Simulation summary

When Al2VO4(PO4) (P1) is calculated with r2SCAN meta-GGA, the B is 24 GPa, the shear modulus of elasticity is 22 GPa and the Young modulus is 50 GPa. When tetragonal Ir2TaAl (I4/mmm) is calculated with GGA-PBEsol, the B is 276 GPa, the shear modulus of elasticity is 104 GPa and the Young modulus is 276 GPa. We ran r2SCAN meta-GGA on orthorhombic Cs2PtP2 (Cmcm) and found that its B is 21 GPa, its shear modulus of elasticity is 10 GPa and its Young modulus is 25 GPa. When YB3O6 (P1) is calculated with r2SCAN meta-GGA, the B is 61 GPa, the shear modulus of elasticity is 29 GPa and the Young modulus is 74 GPa.